formula	system	functional	remark	initial-state ΔBE(O 1s) vs. the O mean in the defect-free film [eV]	change in the atom's initial-state O 1s binding energy on introducing the defect [eV]
amorphous InGaZnO4 (cooled at 3 K/ps)	O atom (bonded to 1 In, 1 Ga and 1 Zn; 3.83 Å from the defect) at interstitial H (charge +1; as a hydroxyl; nearest metals Zn at 2.5 Å, Zn at 2.6 Å, In at 2.7 Å, Zn at 2.9 Å and Zn at 3.0 Å)	DFT (r2SCAN)	not checked against measurements; a learned potential made the glass; without the cell's charged background, about 0.2 eV higher per unit of positive charge; with the core hole its sign may differ	-0.38	0.05